Computed values

When a substrate-free HfO2 film 6 cation layers thick, cut parallel to the (001) plane of the tetragonal P42/nmc crystal (indices based on a 3.6 × 3.6 × 5.2 Å unit cell, +3% in-plane biaxial strain, no adsorbates, symmetry imposed) is calculated with LDA on r2SCAN+rVV10 geometries (remark: not checked against measurements; keeps its phase only while its symmetry is held), the E_surf (mean of both faces, relative to the equally strained crystal) is 1.71 J m⁻², the energy relative to the unstrained bulk monoclinic (P21/c) phase is 757.0 meV per cation and the abs(E_vac(top face) − E_vac(bottom face)) is 0.00 eV.

We ran PBEsol on r2SCAN+rVV10 geometries on a free-standing (-111) slab of monoclinic (P21/c) ZrO2 with 5 cation layers (1 NH3(ads) per side per cell, cell area 44 Å²) (remark: not checked against measurements) and found that its E_surf (mean of both faces, relative to the crystal and free NH3 at 0 K) is 0.68 J m⁻², its energy with respect to the bulk monoclinic (P21/c) phase and isolated NH3 at 0 K is 188.5 meV per cation and its integral adsorption energy per NH3, starting from the uncovered film (negative for exothermic uptake) is -1.113 eV.

We ran r2SCAN on r2SCAN+rVV10 geometries on a free-standing (111) film of 4 cation layers cut from polar orthorhombic (Pca21) Hf0.5Zr0.5O2 (polar axis c, Hf and Zr in alternate planes, with 1 × (OH⁻ added on the positive face and H⁺ added on the negative face) per 45 Å² cell) (remark: not checked against measurements) and found that its E_surf (mean of both faces, relative to the crystal and free H2O at 0 K) is 1.01 J m⁻², its energy with respect to the bulk monoclinic (P21/c) phase and isolated H2O at 0 K is 412.5 meV per cation, its polymorph energy of the bulk from which the slab was cut, measured from the monoclinic (P21/c) bulk is 54.6 meV per cation and its E_ads per charge pair put on the faces of the bare film by taking up H2O (negative if favourable) is -2.116 eV.